DFT results

According to transition-state theory on r2SCAN+rVV10, one CO2 molecule in non-crystalline TiSi₂O₆ (at one cell's bottleneck, in a ring of 3 Ti, 3 Si and 6 O atoms, centred 2.28 Å from the nearest atom of the undisturbed glass, closest contact O to O 2.58 Å) (remark: not checked against measurements; a learned potential made the glass; for the intact gas, which may also react with the glass; uncertain by an order of magnitude or more; a real film may be far more permeable) has a decimal logarithm of the permeability P (mol m⁻¹ s⁻¹ Pa⁻¹) of that simulation cell in the dilute-gas limit at 200 °C of -24.5, a decimal logarithm of the permeability P (mol m⁻¹ s⁻¹ Pa⁻¹) of that simulation cell in the dilute-gas limit at 400 °C of -21.9 and a decimal logarithm of the permeability P (mol m⁻¹ s⁻¹ Pa⁻¹) of that simulation cell in the dilute-gas limit at 900 °C of -19.2.
According to ωB97M-V/SMD//B3LYP-D4 with no outer waters, the aqueous [La(C₆H₄O₂)₂(H₂O)₅]⁻ ion (distorted capped square antiprismatic, singlet, ligand bound by 4 phenolic O; ligand, in any protonation state: catecholate) has a lowest Wiberg bond order from La to the ligand's phenolic O of 0.31, a highest Wiberg bond order from La to the ligand's phenolic O of 0.38, a smallest La–O(water) Wiberg bond index (WBI) of 0.17 and a greatest La–Ow Wiberg index among the water ligands of 0.21.
According to rev-vdW-DF2, AlH₂I on η2-CuAl(001) with mixed Al/Cu termination (cell axes ordered b < c < a) (remark: this method missed its lab check on binding energies) has an adsorption free energy in the harmonic approximation at 200 °C and 10 Pa of -0.86 eV, an adsorption free energy in the harmonic approximation at 300 °C and 10 Pa of -0.59 eV and an adsorption free energy in the harmonic approximation at 400 °C and 10 Pa of -0.33 eV.
At the r2SCAN + Landauer transport level, the Mo impurity in a Σ3 [11̄0](112) symmetric tilt boundary of FCC Ir (substitutional (Ir replaced), solute loading 2.76 atoms per nm²) (remark: this method missed its lab check on pure metals' clean boundaries; the solute hardly binds there; the solute's site lies off the boundary plane; may not be converged) shows a ΔRA relative to the clean boundary of 0.071 fΩ m², an AR of 0.646 fΩ m², a ⟨R⟩, average electron reflection probability of 56.4 % and a Landauer conductance per unit area of 0.8729 ×10¹⁵ S/m².